DFT results

non-crystalline SiOₓ of composition x = 1.75 (Si$_{40}$O$_{70}$ cell), reaction Si-Si + HCl → Si-Cl + H-Si of one molecule with one Si-Si bond, at the saddle point for a chosen 2.29 Å Si–Si bond whose attacked Si is bonded to 3 O and 1 Si and whose leaving Si is bonded to 3 O and 1 Si at 108°, 109° and 111° to it; r2SCAN+rVV10 (remark: the glass is a bond-switching model; other bonds change too); attacked-Si Bader charge: 3.16 e; net Bader charge on the departing Si: 3.16 e; net atomic charge of the molecule's Cl from Bader analysis: -0.71 e; Bader charge on the transferred H atom: -0.79 e
normal-density amorphous SiO$_{2}$ generated by bond switching, reaction Si-O + HBr → Si-Br + H-O of one molecule with one Si-O bond, post-reaction structure for one scissile bond (1.62 Å, chosen for a low TS), attacked Si center bound to 4 O, leaving-group O to 2 Si at 122° to the scissile bond; r2SCAN+rVV10 (remark: the glass is a bond-switching model; the attacked bond doesn't fully break); attacked-Si Bader charge: 3.18 e; net Bader charge on the departing O: -1.55 e; net atomic charge of the molecule's Br from Bader analysis: -0.69 e; Bader charge on the transferred H atom: 0.70 e
silicon-rich hydrogenated amorphous silicon nitride (SiN:H) with 13% H (modelled as Si52N56H16), reaction Si-Si + NH3 → Si-NH2 + H-Si of one molecule with one Si-Si bond, at one 2.6 Å bond picked for a low transition state, with the attacked Si bonded to 2 N and 2 Si, and the leaving Si to 1 N and 3 Si at angles of 109°, 112° and 126° to the bond, before the molecule comes; r2SCAN+rVV10 (remark: the glass is a bond-switching model); attacked-Si Bader charge: 1.58 e; net Bader charge on the departing Si: 0.91 e
a-SiCN:H with 21 at.% H (modeled as Si<sub>46</sub>N<sub>32</sub>C<sub>26</sub>H<sub>28</sub>), reaction Si-C + H2 → Si-H + H-C of one molecule with one Si-C bond, at one 1.96 Å bond picked as typical, with the attacked Si bonded to 3 N and 1 C, and the leaving C to 4 Si at angles of 111°, 122° and 127° to the bond, in the product; r2SCAN+rVV10 (remark: the glass is a bond-switching model); attacked-Si Bader charge: 2.96 e; net Bader charge on the departing C: -2.08 e; Bader charge of the molecule-derived attacking H: -0.67 e; Bader charge on the transferred H atom: -0.03 e
hydrogenated amorphous silicon, with 10% H (modelled as H12Si108), reaction Si-H + NH3 → Si-NH2 + H2 of one molecule with one Si-H bond, at one 1.5 Å bond picked for a low transition state, with the attacked Si bonded to H at 1.50, Si at 2.35, Si at 2.36 and Si at 2.38 Å, and the leaving H to 1 Si, before the molecule comes; r2SCAN+rVV10 (remark: a learned potential made the glass); attacked-Si Bader charge: 0.76 e; net Bader charge on the departing H: -0.62 e
Si$_{40}$O$_{40}$N$_{18}$C$_{10}$H$_{14}$ model of amorphous SiOCN with 11 at.% hydrogen, reaction Si-O + CH3OH → Si-OCH3 + H-O of one molecule with one Si-O bond, local environment of one bond selected as typical: 1.64 Å long, 2 O and 2 C on the attacked Si, 2 Si on the outgoing O, whose other bond lies at 120° to it, in the pre-reaction complex; r2SCAN+rVV10 (remark: the glass is a bond-switching model); attacked-Si Bader charge: 2.98 e; net Bader charge on the departing O: -1.63 e; net atomic charge of the molecule's O from Bader analysis: -1.18 e; Bader charge on the transferred H atom: 0.62 e
Si$_{4}$O$_{5}$N$_{2}$ in the amorphous state, reaction Si-N + HBr → Si-Br + H-N of one molecule with one Si-N bond, final state for a typical Si–N bond (1.73 Å), Si coordinated by 2 O and 2 N, leaving N coordinated by 3 Si, angles to the bond 107° and 129°; r2SCAN+rVV10 (remark: a learned potential made the glass; the attacked bond doesn't fully break); attacked-Si Bader charge: 3.11 e; net Bader charge on the departing N: -2.08 e; net atomic charge of the molecule's Br from Bader analysis: -0.67 e; Bader charge on the transferred H atom: 0.50 e
hydrogenated amorphous SiC with 42 atomic percent hydrogen (simulated as Si$_{40}$C$_{44}$H$_{60}$), reaction Si-CH3 + CH3OH → Si-OCH3 + CH4 of one molecule with one Si-CH3 bond, at one 1.85 Å bond picked for a low transition state, with the attacked Si bonded to 4 C, and the leaving C to 3 H and 1 Si at angles of 105°, 111° and 116° to the bond, with the molecule beside it, before it reacts; r2SCAN+rVV10 (remark: the glass is a bond-switching model); attacked-Si Bader charge: 2.77 e; net Bader charge on the departing C: -0.78 e; net atomic charge of the molecule's O from Bader analysis: -1.20 e; Bader charge on the transferred H atom: 0.61 e